{"formula": "first TS of the aqueous In(OH)2(H2O)-AsH2 + HF reaction (In-As bond breaking, cluster model of InAs)", "case": "1 further explicit water, etchant at 1 mol/L, a path on which the metal first binds the new group; at this point: In-F forms and H transfer", "xc": "B3LYP-D4/C-PCM", "In-As bond distance (bond to the leaving group) [angstrom]": 2.577, "unsigned wavenumber of the imaginary mode [cm⁻¹]": 109, "internuclear distance of the nascent In–F bond [angstrom]": 2.834, "∠(incoming group···central atom–leaving group) [°]": 93}